{"compound": "Zr3Ta6PbSnC7", "space_group": "P3m1", "method": "DFT-r2SCAN", "mean surface energy of the equilibrium shape [J/m²]": 0.60, "share of the equilibrium shape on its main form of face [%]": 79, "flatness of the equilibrium shape": 6.98, "formation energy of a 5 nm particle [eV per atom]": -0.543}
{"compound": "ScNbO4", "space_group": "I-4m2", "method": "DFT-r2SCAN", "mean surface energy of the equilibrium shape [J/m²]": 0.91, "share of the equilibrium shape on its main form of face [%]": 75, "flatness of the equilibrium shape": 1, "elongation of the equilibrium shape": 1.56, "sphericity of the equilibrium shape": 0.88, "formation energy of a 5 nm particle [eV per atom]": -3.228}
{"compound": "monoclinic Ca1 Hg2 O2", "space_group": "C2/m, no. 12", "method": "DFT-r2SCAN", "mean surface energy of the equilibrium shape [J/m²]": 0.43, "share of the equilibrium shape on its main form of face [%]": 73, "flatness of the equilibrium shape": 1.08, "elongation of the equilibrium shape": 3.08, "sphericity of the equilibrium shape": 0.70, "formation energy of a 5 nm particle [eV per atom]": -1.428}
{"compound": "Si", "space_group": "P-31m", "method": "DFT-r2SCAN", "mean surface energy of the equilibrium shape [J/m²]": 0.88, "share of the equilibrium shape on its main form of face [%]": 57, "flatness of the equilibrium shape": 2.71, "elongation of the equilibrium shape": 1, "sphericity of the equilibrium shape": 0.78, "formation energy of a 5 nm particle [eV per atom]": 0.273, "expt.": "Si (Fd-3m): surface energy 1.24 J/m²"}
{"compound": "Na2Si7As6", "space_group": "C2/m", "method": "r2SCAN+rVV10", "mean surface energy of the equilibrium shape [J/m²]": 0.42, "share of the equilibrium shape on its main form of face [%]": 49, "flatness of the equilibrium shape": 1.5, "elongation of the equilibrium shape": 2.47, "sphericity of the equilibrium shape": 0.73, "formation energy of a 5 nm particle [eV per atom]": -0.126}
{"compound": "trigonal Be1 Hf5 N3", "space_group": "P3m1, no. 156", "method": "DFT-r2SCAN", "mean surface energy of the equilibrium shape [J/m²]": 1.93, "share of the equilibrium shape on its main form of face [%]": 77, "flatness of the equilibrium shape": 1, "elongation of the equilibrium shape": 1.08, "sphericity of the equilibrium shape": 0.86, "formation energy of a 5 nm particle [eV per atom]": -1.072}
{"compound": "cubic C15 Hf4 Zr12", "space_group": "Im-3m, no. 229", "method": "DFT-r2SCAN", "mean surface energy of the equilibrium shape [J/m²]": 1.77, "flatness of the equilibrium shape": 1, "elongation of the equilibrium shape": 1, "formation energy of a 5 nm particle [eV per atom]": -0.791}
{"compound": "CsLi2Bi", "space_group": "P-3m1", "method": "r2SCAN+rVV10", "mean surface energy of the equilibrium shape [J/m²]": 0.14, "flatness of the equilibrium shape": 3.68, "elongation of the equilibrium shape": 1, "formation energy of a 5 nm particle [eV per atom]": -0.497}
{"compound": "monoclinic Cs1 Hf8 Nb8 Sb9 Si16 Te7", "space_group": "Cm, no. 8", "method": "r2SCAN+rVV10", "mean surface energy of the equilibrium shape [J/m²]": 0.43, "share of the equilibrium shape on its main form of face [%]": 77, "flatness of the equilibrium shape": 6.85, "elongation of the equilibrium shape": 1, "sphericity of the equilibrium shape": 0.54, "formation energy of a 5 nm particle [eV per atom]": -0.490}
{"compound": "tetragonal In1 O4 Re1", "space_group": "I41/a, no. 88", "method": "DFT-r2SCAN", "mean surface energy of the equilibrium shape [J/m²]": 0.11, "flatness of the equilibrium shape": 1, "elongation of the equilibrium shape": 1.05, "sphericity of the equilibrium shape": 0.93, "formation energy of a 5 nm particle [eV per atom]": -1.563}
{"compound": "trigonal N10 O1 Zr10", "space_group": "P3m1, no. 156", "method": "DFT-r2SCAN", "mean surface energy of the equilibrium shape [J/m²]": 0.48, "share of the equilibrium shape on its main form of face [%]": 83, "flatness of the equilibrium shape": 9.19, "elongation of the equilibrium shape": 1, "sphericity of the equilibrium shape": 0.45}
{"compound": "tetragonal Sc4 Te5", "space_group": "I4/m, no. 87", "system": "face: (0 0 1)", "method": "DFT-r2SCAN", "mean surface energy of the equilibrium shape [J/m²]": 0.36, "share of the equilibrium shape on its main form of face [%]": 61, "flatness of the equilibrium shape": 1.27, "elongation of the equilibrium shape": 1, "sphericity of the equilibrium shape": 0.80, "formation energy of a 5 nm particle [eV per atom]": -1.300}
{"compound": "Li19Ga8C48", "space_group": "P-3m1", "method": "r2SCAN+rVV10", "mean surface energy of the equilibrium shape [J/m²]": 0.62, "share of the equilibrium shape on its main form of face [%]": 82, "flatness of the equilibrium shape": 8.49, "elongation of the equilibrium shape": 1, "sphericity of the equilibrium shape": 0.48}
{"compound": "tetragonal Cs1 N10 Sr5", "space_group": "P4/mmm, no. 123", "method": "DFT-PBEsol", "mean surface energy of the equilibrium shape [J/m²]": 0.23, "share of the equilibrium shape on its main form of face [%]": 60, "flatness of the equilibrium shape": 3.04, "elongation of the equilibrium shape": 1, "formation energy of a 5 nm particle [eV per atom]": -0.508}
{"compound": "triclinic Ge1 O6 Ta2", "space_group": "P-1, no. 2", "method": "DFT-r2SCAN", "mean surface energy of the equilibrium shape [J/m²]": 0.62, "share of the equilibrium shape on its main form of face [%]": 52, "flatness of the equilibrium shape": 2.12, "elongation of the equilibrium shape": 1.04, "sphericity of the equilibrium shape": 0.80, "formation energy of a 5 nm particle [eV per atom]": -2.611}
{"compound": "hexagonal Na3 Nb4 O8", "space_group": "P-6m2, no. 187", "method": "DFT-r2SCAN", "mean surface energy of the equilibrium shape [J/m²]": 0.58, "share of the equilibrium shape on its main form of face [%]": 73, "flatness of the equilibrium shape": 4.78, "elongation of the equilibrium shape": 1, "sphericity of the equilibrium shape": 0.62, "formation energy of a 5 nm particle [eV per atom]": -2.405}
{"compound": "Dy2O3", "space_group": "R-3m", "method": "DFT-r2SCAN", "mean surface energy of the equilibrium shape [J/m²]": 0.60, "share of the equilibrium shape on its main form of face [%]": 62, "flatness of the equilibrium shape": 3.11, "elongation of the equilibrium shape": 1, "sphericity of the equilibrium shape": 0.73, "formation energy of a 5 nm particle [eV per atom]": -3.625}
{"compound": "AgB3O5", "space_group": "P-62c", "method": "DFT-r2SCAN", "mean surface energy of the equilibrium shape [J/m²]": 0.19, "share of the equilibrium shape on its main form of face [%]": 89, "flatness of the equilibrium shape": 1}
{"compound": "trigonal Sc3B2CHF", "space_group": "P3m1, no. 156", "method": "DFT-r2SCAN", "mean surface energy of the equilibrium shape [J/m²]": 0.41, "share of the equilibrium shape on its main form of face [%]": 80, "flatness of the equilibrium shape": 8.48, "elongation of the equilibrium shape": 1, "sphericity of the equilibrium shape": 0.46}
{"compound": "orthorhombic Ge2 Nb5 S10", "space_group": "Cmcm, no. 63", "method": "r2SCAN+rVV10", "mean surface energy of the equilibrium shape [J/m²]": 0.53, "share of the equilibrium shape on its main form of face [%]": 67, "flatness of the equilibrium shape": 4.55, "elongation of the equilibrium shape": 1.09, "sphericity of the equilibrium shape": 0.64, "formation energy of a 5 nm particle [eV per atom]": -0.990}
{"compound": "BiO2", "space_group": "C2/c", "method": "DFT-r2SCAN", "mean surface energy of the equilibrium shape [J/m²]": 0.57, "share of the equilibrium shape on its main form of face [%]": 30, "flatness of the equilibrium shape": 1.42, "elongation of the equilibrium shape": 1.07, "sphericity of the equilibrium shape": 0.89, "formation energy of a 5 nm particle [eV per atom]": -0.985}
{"compound": "tetragonal Al4 As2 Cs1 Ir8 Zn2", "space_group": "P4/mmm, no. 123", "method": "DFT-r2SCAN", "mean surface energy of the equilibrium shape [J/m²]": 0.74, "share of the equilibrium shape on its main form of face [%]": 69, "flatness of the equilibrium shape": 4.64, "elongation of the equilibrium shape": 1, "sphericity of the equilibrium shape": 0.64, "formation energy of a 5 nm particle [eV per atom]": -0.485}
{"compound": "BaCa2Ru4Si4", "space_group": "I4mm", "method": "DFT-r2SCAN", "mean surface energy of the equilibrium shape [J/m²]": 0.57, "share of the equilibrium shape on its main form of face [%]": 76, "flatness of the equilibrium shape": 6.09, "elongation of the equilibrium shape": 1, "sphericity of the equilibrium shape": 0.57, "formation energy of a 5 nm particle [eV per atom]": -0.554}
{"compound": "hexagonal Ag1 Al2 Cs1 Zn12", "space_group": "P-62m, no. 189", "method": "r2SCAN+rVV10", "remark": "with most of the surface rearranged", "mean surface energy of the equilibrium shape [J/m²]": 0.56, "share of the equilibrium shape on its main form of face [%]": 55, "flatness of the equilibrium shape": 1.85, "elongation of the equilibrium shape": 1, "sphericity of the equilibrium shape": 0.84, "formation energy of a 5 nm particle [eV per atom]": 0.096}